Calculated properties

compound & space group & functional & remark & net moment [μB/atom] \\
\hline
orthorhombic InS & Pnnm & r2SCAN+rVV10 & - & 0.00 \\
BaCrMg₃O₁₂P₂ & #147 & r2SCAN+rVV10 & - & 0.00 \\
Cr3Ir2Au2 & I4/mmm & PBEsol & - & 0.00 \\
CoHf₃Si₃ & #12 & r²SCAN & - & 0.00 \\
scheelite-type BaWO4 & I41/a & r2SCANh & - & 0.00 \\
Ag₈HfNb₇O₂₄ & #146 & r²SCAN & the magnetic order is undecided & 0.02 \\
Hf₁₁N₁₆Sn & #81 & r2SCANh & - & 0.00 \\
Ir2ZrAl & P4/mmm & r²SCAN & - & 0.00 \\
CoH₂Hf & #63 & r²SCAN & - & 0.00 \\
Hg₃N₇Nb₃Ta₁₂ & #162 & r²SCAN & - & 0.00 \\
Zr4Al2C5 & P-3m1 & r²SCAN & - & 0.00 \\
palladseite (Pd₁₇Se₁₅) & - & LDA & - & 0.00 \\